Pd2P4S5O7 in P1 / DFT-PBEsol / compression modulus: 34 GPa
WMoS3Se in P3m1 / DFT (LDA) / computed minimum direct band gap: 1.216 eV